First-principles data

Q: What does PBEsol give for AgBiCrMoO<sub>8</sub> (space group I-4)?
A: The alloy formation enthalpy from the I-4 parent compounds AgBiCr<sub>2</sub>O<sub>8</sub> and AgBiMo<sub>2</sub>O<sub>8</sub> is -2.315 meV/atom.